{"formula": "baddeleyite (ZrO2)", "case": "Y-for-Zr substitution complexed with a Ti-for-Zr substitution, charge 0, spin 1/2, about C1 symmetry, nucleus: Ti with 6 O at 1.85 to 2.14 Å, part of the defect, 2.85 Å from the atom with the most spin", "xc": "PBEsol on HSE06 geometries", "remark": "a lower, rearranged state exists", "local spin population from Voronoi analysis [electrons]": -0.014}
{"formula": "4H-SiC", "sg": "P63mc", "case": "B on C's site next to Ge on Si's site, 4H polytype, charge +1, spin 1, on the hexagonal site of Si and the quasi-cubic site of C, about C1 symmetry, nucleus: C with 3 Si at 1.88 to 1.89 Å and 1 Ge at 1.96 Å, 3.18 Å from the atom with the most spin", "xc": "r²SCAN on HSE06 geometries", "remark": "the ground state is unsure", "local spin population from Voronoi analysis [electrons]": 0.115}
{"formula": "ferroelectric orthorhombic HfO2", "case": "Zr-for-Hf substitution complexed with a La-for-Hf substitution, charge 0, spin 1/2, about C1 symmetry, nucleus: Hf with 7 O at 2.03 to 2.26 Å, 4.01 Å from the atom with the most spin", "xc": "DD-PBE0 on HSE06 geometries", "remark": "a lower, rearranged state exists; the electron may be partly the host's own", "local spin population from Voronoi analysis [electrons]": 0.008}